{"compound": "pristine (10-10)-oriented slab of wurtzite-phase ZnO", "system": "O atom (in C9H21O3Ti; bonded to C and Ti, and to Zn of the surface; one of 2 alike) of the adsorbed product of the step Ti(OiPr)4 → Ti(OiPr)3* + OiPr*, 0.75 nm⁻² coverage", "method": "r²SCAN on r²SCAN+rVV10 geometries", "remark": "the product may have lower forms", "atoms-in-molecules (AIM) charge on O in the ground state [e]": -1.17, "O Bader charge (core-hole state, incl. hole charge) [e]": -0.73, "Bader electrons gained by the adsorbate upon core-hole creation (overestimates the charge transfer)": 0.28, "range of initial-state O 1s core-level shifts among like atoms (max − min) [eV]": 0.06}
{"compound": "solid Eu(diglyme)(hfac)3", "system": "type: molecular crystal, space group: P21/c, Z (primitive): 4, model: ordered (actual crystal disordered)", "method": "rev-vdW-DF2", "mean distance between bonded europium and oxygen atoms [angstrom]": 2.452, "shortest intermolecular d(F···H) [angstrom]": 2.39, "shortest intermolecular d(O···H) [angstrom]": 2.53, "min. intermol. F-F dist. [angstrom]": 2.77}
{"compound": "pristine β-Si3N4(0001)", "system": "N atom (in C6H18N3Si; bonded to 2 C and Si) of reacted SiH(NMe2)3 (split into C6H18N3Si (on N and Si) and H (on N)), 0.67 nm⁻² coverage", "method": "r²SCAN on r²SCAN+rVV10 geometries", "remark": "the surface is metastable, as it has a lower form; other products may be lower", "atoms-in-molecules (AIM) charge on N in the ground state [e]": -1.50, "N Bader charge (core-hole state, incl. hole charge) [e]": -1.31, "Bader electrons gained by the adsorbate upon core-hole creation (overestimates the charge transfer)": 0.22}
{"compound": "(101) surface of low cristobalite (SiO2) carrying 2.4 Me3SiO and 2.4 OH groups per nm²", "system": "gain peak (mostly the O-H stretch of weakly hydrogen-bonded OH bonded to Si) in the infrared difference spectrum (after less before, reacting groups only, field normal to the surface, 20 cm-1 line width) of the step O-H* + HfCl4 → O-HfCl3* + HCl, cell area 1.6 nm²", "method": "r²SCAN+rVV10", "remark": "such values missed their lab check in r2SCAN+rVV10; one of several forms of this termination; the product may have lower forms", "harmonic wavenumber [cm^-1]": 3806}
{"compound": "3C-silicon carbide", "system": "Co_Si, 3C polytype, charge 0, spin 1/2, about Cs symmetry, nucleus: Co with 4 C at 1.93 to 1.94 Å, part of the defect and with the most spin", "method": "HSE06", "remark": "transition-metal guests' couplings missed their lab check; the orbital term is left out, and may be large", "⁵⁹Co isotropic hyperfine parameter a [MHz]": -62.9, "axial part (A_∥ − A_iso)/2 of the ⁵⁹Co hyperfine coupling [MHz]": 123}
{"compound": "NaCl", "space_group": "Fm-3m", "system": "in tension along [100], other stresses relaxed", "method": "r²SCAN", "remark": "past the first instability in r2SCAN", "transverse strain ε_[010] under an applied tensile strain of 10.6% [%]": -1.3, "transverse strain ε_[010] under an applied tensile strain of 11.2% [%]": -1.4, "transverse strain ε_[010] under an applied tensile strain of 11.9% [%]": -1.5, "transverse strain ε_[010] under an applied tensile strain of 12.5% [%]": -1.5, "transverse strain ε_[010] under an applied tensile strain of 13.1% [%]": -1.6, "transverse strain ε_[010] under an applied tensile strain of 13.8% [%]": -1.6}
{"compound": "m-ZrO2 (-111) slab in vacuum (P21/c, 6 cation layers)", "system": "(2×1) slab cell, clean, 2 La-for-Zr substitution and 1 V_O per 89 Å² surface unit cell, dopants in the surface cation plane", "method": "r²SCAN on r²SCAN+rVV10 geometries", "remark": "not checked against measurements", "solution energy (hexagonal La2O3 consumed, monoclinic ZrO2 formed) [eV per La]": -0.651, "change in E_vac(dopant side) − E_vac(far side) due to doping [eV]": -0.75}
{"compound": "antipolar o-ZrO2 (Pbca) with 6.25% of cation sites occupied by Sr and 12.5% by Ta", "system": "fully relaxed, single Zr26Ta4Sr2O64 SQS", "method": "r²SCAN+rVV10", "CN_eff(Ta)": 6.5, "average bond length of Ta [angstrom]": 2.045, "CN_eff(Zr)": 6.7, "average bond length of Zr [angstrom]": 2.148, "CN_eff(Sr)": 6.8, "average bond length of Sr [angstrom]": 2.395}
{"compound": "amorphous indium gallium oxide with an atomic In:Ga ratio of 1:2", "system": "In atom (bonded to 6 O; 3.34 Å from the defect) at an O vacancy (charge +2; the missing O was bonded to 1 In and 2 Ga; nearest metals Ga at 2.1 Å, Ga at 2.2 Å, In at 2.9 Å, In at 3.3 Å and Ga at 3.4 Å)", "method": "HSE06 on r²SCAN geometries", "remark": "such values missed their lab check, which had only other elements; a learned potential made the glass", "¹¹⁵In NMR quadrupolar coupling parameter C_Q [MHz]": -301}
{"compound": "amorphous InGaZnO4 of low density (5.24 g/cm³)", "system": "In atom (neighbours O at 2.11, 2.12 and 2.20 Å; nearest metal Zn at 2.98 Å; 2.15 Å from the defect) with the most spin in its sphere at an O vacancy holding one H (charge 0; as H on metal; the missing O was bonded to 1 In and 2 Zn; nearest metals Zn at 1.6 Å, Zn at 2.0 Å, In at 2.1 Å, Zn at 3.8 Å and In at 4.0 Å)", "method": "HSE06 on r²SCAN geometries", "remark": "not checked against measurements; a learned potential made the glass; it may ionize in a larger cell; this method's Ga and In couplings were 30 to 70% too small in two measured radicals; the isotropic part lacks core polarization; this form is never the stable one in HSE06", "isotropic hyperfine parameter a for In-115 [MHz]": 7178, "¹¹⁵In HFCC (smallest-magnitude principal component) [MHz]": 7109, "A_mid(¹¹⁵In) (hyperfine principal value of intermediate magnitude) [MHz]": 7111, "largest-magnitude eigenvalue of the In-115 hyperfine matrix [MHz]": 7315}
{"compound": "gaseous Rh(NH3)", "system": "name: amminerhodium", "method": "PBE0-D3(BJ)//ωB97X-D3(BJ)", "remark": "not checked against measurements", "adiabatic electron affinity (optimised anion fragmented but still loosely held together) [eV]": 0.41, "vertical detachment energy (VDE) of the anion as a loosely bound fragment complex [eV]": 1.09}
{"compound": "α-antimony telluride", "system": "W_i", "method": "r²SCAN+rVV10", "Bader charge of the W atom in charge state 0 [e]": 0.53}
{"compound": "Ga adatom on a free-standing 1H-WS2 monolayer with a nearest-neighbour S divacancy in the top layer", "system": "deposited from above, final relaxed position, 79 atoms in the periodic sheet", "method": "HSE06+rVV10 on r²SCAN+rVV10 geometries", "ε_HOMO relative to E_vac on the atom's side [eV]": -5.42, "energy of the lowest unoccupied state referenced to the atom-side vacuum level [eV]": -4.50}
{"compound": "the reaction ZrI4* + AlH3* → AlH3I* + ZrI3* on Al-terminated D023-ZrAl3(110)", "method": "r²SCAN+rVV10//rev-vdW-DF2", "remark": "this method puts whole depositions too far uphill", "reaction energy at infinite separation of the adsorbed species [eV]": 0.46}
{"compound": "the aqueous cleavage of the Si-O bond of Si(OSiH3)F2-OSiH3 (a cluster model of SiO2) by water", "system": "2 further explicit waters, in pure water, associative path", "method": "ωB97M-V/SMD//B3LYP-D4", "remark": "this method missed its lab check", "maximum Gibbs energy rise from the reactants or any minimum to a later transition state at 25 °C [kJ/mol]": 59.1, "log10 of the reaction rate per bond in 1/s from the Eyring equation for pure water at 25 °C": 2.4}
{"compound": "C (carbon)", "space_group": "Fd-3m", "system": "V_C-Sn_C, charge -1, spin 1/2, about C2h symmetry, nucleus: C with 4 C at 1.52 to 1.56 Å, 1.52 Å from the atom with the most spin, mean of 4 alike", "method": "HSE06", "smallest-magnitude principal value of the ¹³C hyperfine tensor [MHz]": -5.98, "intermediate-magnitude principal value of the ¹³C hyperfine tensor [MHz]": -9.39, "A(¹³C) principal value (largest in magnitude) [MHz]": -10.4, "core-polarization contribution to the ¹³C isotropic hyperfine coupling constant [MHz]": -0.52}
{"compound": "hydrogen-terminated germanium (111) with one Ge-H bond per top-layer atom", "system": "etch step (*Ge)3Ge(OH) + H2O(g) + NH3(g) → (*Ge)2Ge(OH)2 + *GeH + NH3(g) (H2O breaking the Ge-Ge back bond, with NH3 as the proton's relay), 1.25 nm² surface cell", "method": "HSE06-D3(BJ)//r²SCAN+rVV10", "remark": "not checked against measurements", "total binding energy of the two coadsorbed reactants relative to the free molecules and surface (negative if bound) [eV]": -0.89, "overall reaction energy (isolated reactants to isolated products) [eV]": 0.85, "reaction energy from separated reactants to separated products at the most favorable site found [eV]": 0.77, "energy of the adsorbed products relative to the separated reactants [eV]": 0.62, "energy required to desorb the volatile reaction product [eV]": 0.22}
{"compound": "calcium-doped HfO2 in the polar Pca2_1 phase, Ca on 6.25% of cation sites with compensating V_O on 3.12% of O sites", "system": "(001) epitaxial film, biaxial strain of -2%, alloy modelled by one Hf30Ca2O62 SQS, spatially uniform switching where the spacer layers turn polar and the polar layers turn into spacers", "method": "GGA-PBEsol", "remark": "the same calculation in r2SCAN+rVV10 missed its lab check; real films switch at far lower fields", "intrinsic switching field from the maximum slope of the energy path, forward [MV/cm]": 11.5, "intrinsic E_c from the steepest slope of the path (backward) [MV/cm]": 5.2}
{"compound": "adsorbed (CH3)3Ga on a bare GaSb(110) surface", "system": "adsorbed without dissociation, 0.63/nm²", "method": "ωB97M-V//r²SCAN+rVV10", "remark": "the same calculation in r2SCAN+rVV10 missed its lab check; at best metastable, as a reacted form is lower in r2SCAN+rVV10", "binding energy to the surface (negative if bound) [eV]": -0.86}
{"compound": "α-alumina", "space_group": "R-3c", "system": "Zn_Al-Cl_O, charge +1, spin 1/2, about C1 symmetry, nucleus: Cl with 3 Al at 2.14 to 2.25 Å and 1 Zn at 2.41 Å, part of the defect, 2.7 Å from the atom with the most spin", "method": "HSE06", "spin density integrated over the atom's Voronoi cell [electrons]": 0.008, "atomic p spin population ρ_p (PAW sphere) [electrons]": 0.007}
{"compound": "the reactant complex of the gas-phase protolysis GaF3 + HN(CH3)2 → Ga(N(CH3)2)F2 + HF", "system": "singlet", "method": "ωB97X-D3(BJ)", "H–F distance (bond formed in the reaction) [angstrom]": 3.05, "H-F Mayer bond order (bond formed by the reaction)": 0.00}
{"compound": "thermal-mode ALD of CoSi2, step 1 CoCl2, step 2 SiH2I2, on the CoSi2(110) growth surface with both Co and Si in the terminating layer", "system": "doses: 10 Pa for 2 s then 100 Pa for 10 s, with 5 s purges", "method": "a mean-field microkinetic model on rev-vdW-DF2 (worse than guessing on published processes)", "remark": "this model missed its lab check; growth may be false or begin too cold, as the functionals may put it too far downhill; growth from the precursor alone may be false; some by-products' volatility is assumed; by-products leave only because the model's crowding weakens their binding; unlimited, CVD-like growth from an endless supply of gas, off the film's composition", "net growth per cycle (GPC) of Co at 300 °C [atoms/nm²]": 1.3, "net growth per cycle (GPC) of Si at 300 °C [atoms/nm²]": 0.00, "net growth per cycle (GPC) of Co at 400 °C [atoms/nm²]": 15, "net growth per cycle (GPC) of Si at 400 °C [atoms/nm²]": 0.12}
{"compound": "wet etching of the Si-N bond in SiF2-NH of the ring cluster SiF2NH(SiH2NH) (silicon nitride model) by HF and H3O⁺", "system": "associative route in 1 M pre-associated etchant with 3 extra explicit solvent waters", "method": "PBE0-D3(BJ)/SMD//B3LYP-D4", "remark": "this method missed its lab check; in ωB97M-V/SMD it lies below a neighboring minimum, so is no barrier from that side; a structure keeps a stray imaginary mode", "Gibbs free energy of TS2 (Si–N bond cleavage) relative to the separated reactants at 25 °C [kJ/mol]": -75.4}
{"compound": "AlN (aluminum nitride)", "system": "Zn_Al-Ti_Al, ground-state structure at each charge state q", "method": "DD-r²SCAN", "remark": "not checked against measurements", "Ω_rel at q = 0 [Å³]": 6.3, "slope of the defect formation energy versus biaxial strain in the (001) plane (tensile positive) for charge state 0 [meV/%]": -162, "slope of defect formation energy vs. axial tensile strain, uniaxial stress in the [100] direction, q = 0 [meV/%]": -58}